MoO₂Br₂* → MoOBr₂* + O* on H-precovered, Si-terminated Mo₃Si(110) (14.8 H/nm²), A = 1.35 nm²
functional: optB88-vdW//rev-vdW-DF2
remark: the same calculation in rev-vdW-DF2 missed its lab check on clean surfaces' barriers; the barrier may be too high, as the path starts above the reactants' lowest state; the layer rearranges into a higher form than its reference, and a lower one may exist
ETS − E(gas-phase reactant): -1.59 eV
ETS(covered) − ETS(clean), both relative to the gas phase: 1.00 eV

reaction of Si(CH₃)₄ with CH₃SH to form Si(CH₃)₃(SCH₃) and CH₄ in the gas phase
functional: transition-state theory with Eckart tunneling on ωB97M-V//ωB97X-D3(BJ)
remark: this method missed its lab check on rates
high-pressure-limit log₁₀(reaction efficiency per collision) at 100 °C: -36.3
high-pressure-limit log₁₀(reaction efficiency per collision) at 200 °C: -29.7
high-pressure-limit log₁₀(reaction efficiency per collision) at 300 °C: -25.3
high-pressure-limit log₁₀(reaction efficiency per collision) at 400 °C: -22.3